{"formula": "Zr2N2S(0001) (P63/mmc)/GeSb2Te4(0001) (R-3m) heterojunction", "xc": "r²SCAN+rVV10 with HSE06 band edges", "valence-band edge of Zr2N2S above that of GeSb2Te4 [eV]": -0.83}
{"formula": "NdAlO3(0001) (R-3c)/AgScO2(0001) (R-3m) heterojunction", "xc": "r²SCAN+rVV10 with HSE06 band edges", "remark": "4f levels left out", "valence-band edge of NdAlO3 above that of AgScO2 [eV]": -1.31, "conduction-band edge of NdAlO3 above that of AgScO2 [eV]": 0.84}
{"formula": "Si3N4(0001) (P63/m)/CeO2(111) (Fm-3m) heterojunction", "xc": "r²SCAN+rVV10 with HSE06 band edges", "valence-band edge of Si3N4 above that of CeO2 [eV]": 1.92, "conduction-band edge of Si3N4 above that of CeO2 [eV]": 4.23}
{"formula": "BaTiO3(100) (P4mm)/RbCl(100) (Fm-3m) heterojunction", "xc": "r²SCAN+rVV10 with HSE06 band edges", "valence-band edge of BaTiO3 above that of RbCl [eV]": 0.67, "conduction-band edge of BaTiO3 above that of RbCl [eV]": -2.33}
{"formula": "CuScO2(10-10) (P63/mmc)/BP(110) (F-43m) heterojunction", "xc": "r²SCAN+rVV10 with HSE06 band edges", "valence-band edge of CuScO2 above that of BP [eV]": -0.94, "conduction-band edge of CuScO2 above that of BP [eV]": 0.76}
{"formula": "Imma MgB7(010) on Cmc21 BaZnF4(010)", "xc": "r²SCAN+rVV10 with HSE06 band edges", "valence-band edge of MgB7 above that of BaZnF4 [eV]": 5.43, "conduction-band edge of MgB7 above that of BaZnF4 [eV]": 0.42}
{"formula": "MgSiAs2(110) (I-42d)/AgAlS2(110) (I-42d) heterojunction", "xc": "r²SCAN+rVV10", "remark": "not checked against measurements", "valence-band edge of MgSiAs2 above that of AgAlS2 [eV]": 0.96, "conduction-band edge of MgSiAs2 above that of AgAlS2 [eV]": -0.12}
{"formula": "P-421m AgYTe2(001) on Cmcm Ca3VN3(100)", "xc": "r²SCAN+rVV10 with HSE06 band edges", "valence-band edge of AgYTe2 above that of Ca3VN3 [eV]": -0.21, "conduction-band edge of AgYTe2 above that of Ca3VN3 [eV]": -0.68}
{"formula": "P-4m2 AlInAs2(112) [zincblende (110)] on I-42d CuInSe2(110), fit 2", "xc": "HSE06", "remark": "not checked against measurements", "valence-band edge of AlInAs2 above that of CuInSe2 [eV]": 0.10, "conduction-band edge of AlInAs2 above that of CuInSe2 [eV]": 0.77}
{"formula": "MgTi2O5(110) (Cmcm)/ZnGeN2(010) (Pna21) heterojunction", "xc": "r²SCAN+rVV10 with HSE06 band edges", "valence-band edge of MgTi2O5 above that of ZnGeN2 [eV]": -1.67, "conduction-band edge of MgTi2O5 above that of ZnGeN2 [eV]": -0.48}
{"formula": "AlInP2(100) (P-4m2) [zincblende (110)]/CuBr(110) (F-43m) heterojunction", "xc": "r²SCAN+rVV10 with dielectric-dependent hybrid r²SCAN band edges", "remark": "this method missed its lab check", "valence-band edge of AlInP2 above that of CuBr [eV]": 0.39, "conduction-band edge of AlInP2 above that of CuBr [eV]": 0.09}
{"formula": "Pa-3 PtP2(100) on Pnma SrZrO3(010)", "xc": "r²SCAN+rVV10 with HSE06 band edges", "valence-band edge of PtP2 above that of SrZrO3 [eV]": 2.78, "conduction-band edge of PtP2 above that of SrZrO3 [eV]": -0.76}
{"formula": "MgSiN2(010) (Pna21)/AlInN2(010) (Pmc21) [wurtzite (10-10)] heterojunction", "xc": "r²SCAN+rVV10 with HSE06 band edges", "valence-band edge of MgSiN2 above that of AlInN2 [eV]": 0.36, "conduction-band edge of MgSiN2 above that of AlInN2 [eV]": 3.43}
{"formula": "AgScSe2(10-10) (P-3m1)/Au2O3(100) (Fdd2) heterojunction", "xc": "r²SCAN+rVV10 with HSE06 band edges", "valence-band edge of AgScSe2 above that of Au2O3 [eV]": 1.28, "conduction-band edge of AgScSe2 above that of Au2O3 [eV]": 0.13}
{"formula": "NiF2(110) (P42/mnm)/MgAl2Se4(0001) (R-3m) heterojunction", "xc": "r²SCAN+rVV10 with HSE06 band edges", "valence-band edge of NiF2 above that of MgAl2Se4 [eV]": -3.58, "conduction-band edge of NiF2 above that of MgAl2Se4 [eV]": 0.45}
{"formula": "AgInS2(110) (I-42d)/AlAs(110) (F-43m) heterojunction", "xc": "HSE06", "remark": "not checked against measurements", "valence-band edge of AgInS2 above that of AlAs [eV]": -0.64, "conduction-band edge of AgInS2 above that of AlAs [eV]": -1.16}